First-principles data

Within a mean-field microkinetic model on optB88-vdW//rev-vdW-DF2 (worse than guessing on published processes), thermal ALD of Ru on Ru(0001) from Ru(MeCp)2, then O2 (doses: 10 Pa for 2 s then 100 Pa for 10 s, with 5 s purges) (remark: this model missed its lab check; the model has no sink for the precursor's carbon, so any that stays limits growth; self-limited growth) is found to have a net number of Ru atoms deposited per unit area per cycle at 400 °C of 1.8 atoms/nm².